At the a collision-limit estimate on CCSD(T)//PBE0-D3(BJ) level, the gas-phase reaction Ga(iPr-fmd) → Ga + iPr-fmd (iPr-fmd: N,N'-diisopropylformamidinato) (remark: not checked against measurements) shows a maximum possible log10 k∞ at 200 °C, k∞ in s⁻¹ of -22.1, a maximum possible log10 k∞ at 300 °C, k∞ in s⁻¹ of -15.3 and a maximum possible log10 k∞ at 400 °C, k∞ in s⁻¹ of -10.4.

At the a collision-limit estimate on r²SCAN-D4//PBE0-D3(BJ) level, the gas-phase reaction MoCl3(OiPr)2 → MoCl2(OiPr)2 + Cl (remark: not checked against measurements) shows a maximum possible log10 k∞ at 200 °C, k∞ in s⁻¹ of -15.6, a maximum possible log10 k∞ at 300 °C, k∞ in s⁻¹ of -9.9 and a maximum possible log10 k∞ at 400 °C, k∞ in s⁻¹ of -5.9.

At the a collision-limit estimate on CCSD(T)//PBE0-D3(BJ) level, the gas-phase reaction BiH2Me → BiH2 + Me (remark: not checked against measurements) shows a maximum possible log10 k∞ at 200 °C, k∞ in s⁻¹ of -5.0, a maximum possible log10 k∞ at 300 °C, k∞ in s⁻¹ of -1.1 and a maximum possible log10 k∞ at 400 °C, k∞ in s⁻¹ of 1.7.

At the a collision-limit estimate on CCSD(T)//PBE0-D3(BJ) level, the gas-phase reaction InCl2(OSiH3) → InCl(OSiH3) + Cl (remark: not checked against measurements) shows a maximum possible log10 k∞ at 200 °C, k∞ in s⁻¹ of -22.3, a maximum possible log10 k∞ at 300 °C, k∞ in s⁻¹ of -15.5 and a maximum possible log10 k∞ at 400 °C, k∞ in s⁻¹ of -10.6.

At the a collision-limit estimate on r²SCAN-D4//PBE0-D3(BJ) level, the gas-phase reaction YCp2(iPr) → YCp2 + iPr (remark: not checked against measurements) shows a maximum possible log10 k∞ at 200 °C, k∞ in s⁻¹ of -5.9, a maximum possible log10 k∞ at 300 °C, k∞ in s⁻¹ of -1.4 and a maximum possible log10 k∞ at 400 °C, k∞ in s⁻¹ of 1.8.

According to a collision-limit estimate on r²SCAN-D4//PBE0-D3(BJ), the gas-phase reaction TiCp(NMe2)3 → TiCp(NMe2)2 + NMe2 (remark: not checked against measurements) has a maximum possible log10 k∞ at 200 °C, k∞ in s⁻¹ of -9.5, a maximum possible log10 k∞ at 300 °C, k∞ in s⁻¹ of -4.4 and a maximum possible log10 k∞ at 400 °C, k∞ in s⁻¹ of -0.8.

According to a collision-limit estimate on ωB97M-V//PBE0-D3(BJ), the gas-phase reaction Ir(CO)3(NO) → Ir(CO)3 + NO (remark: not checked against measurements; unsure, as CCSD(T) disagrees) has a maximum possible log10 k∞ at 200 °C, k∞ in s⁻¹ of 2.2, a maximum possible log10 k∞ at 300 °C, k∞ in s⁻¹ of 5.2 and a maximum possible log10 k∞ at 400 °C, k∞ in s⁻¹ of 7.3.

At the a collision-limit estimate on ωB97M-V//PBE0-D3(BJ) level, the gas-phase reaction ZnCl(NEtMe) → Zn(NEtMe) + Cl (remark: not checked against measurements) shows a maximum possible log10 k∞ at 200 °C, k∞ in s⁻¹ of -33.0, a maximum possible log10 k∞ at 300 °C, k∞ in s⁻¹ of -24.2 and a maximum possible log10 k∞ at 400 °C, k∞ in s⁻¹ of -18.1.

At the a collision-limit estimate on r²SCAN-D4//PBE0-D3(BJ) level, the gas-phase reaction Cu(nacnac)(py) → Cu(nacnac) + pyridine (nacnac: N,N'-dimethyl-2,4-pentanediiminato, py: pyridine) (remark: not checked against measurements) shows a maximum possible log10 k∞ at 200 °C, k∞ in s⁻¹ of 5.4, a maximum possible log10 k∞ at 300 °C, k∞ in s⁻¹ of 7.7 and a maximum possible log10 k∞ at 400 °C, k∞ in s⁻¹ of 9.3.

According to a collision-limit estimate on CCSD(T)//PBE0-D3(BJ), the gas-phase reaction Zn(NH2)(NMe2) → Zn(NMe2) + NH2 (remark: not checked against measurements) has a maximum possible log10 k∞ at 200 °C, k∞ in s⁻¹ of -22.2, a maximum possible log10 k∞ at 300 °C, k∞ in s⁻¹ of -15.2 and a maximum possible log10 k∞ at 400 °C, k∞ in s⁻¹ of -10.2.

According to a collision-limit estimate on CCSD(T)//PBE0-D3(BJ), the gas-phase reaction HfCp2Me2 → HfCpMe2 + Cp (remark: not checked against measurements) has a maximum possible log10 k∞ at 200 °C, k∞ in s⁻¹ of -27.2, a maximum possible log10 k∞ at 300 °C, k∞ in s⁻¹ of -18.7 and a maximum possible log10 k∞ at 400 °C, k∞ in s⁻¹ of -12.8.

According to a collision-limit estimate on ωB97M(2)//PBE0-D3(BJ), the gas-phase reaction AlMeCl2(NCMe) → AlMeCl2 + MeCN (NCMe: acetonitrile) (remark: not checked against measurements) has a maximum possible log10 k∞ at 200 °C, k∞ in s⁻¹ of 6.3, a maximum possible log10 k∞ at 300 °C, k∞ in s⁻¹ of 8.2 and a maximum possible log10 k∞ at 400 °C, k∞ in s⁻¹ of 9.5.